Formula & Space group & Method & Remark & Energy difference ΔE with respect to the fluorite structure [meV per atom] \\
\hline
CaF$_2$ & P4$_2$/mnm & RPA@r2SCAN & - & 81.00 \\
SrF2 & P42/mnm & DFT-r2SCAN & - & 135.1 \\
BaF$_2$ & P$\bar{6}$2m & DFT-HSE06 & doubtful: it includes the strain energy of another functional's geometry & 47.09 \\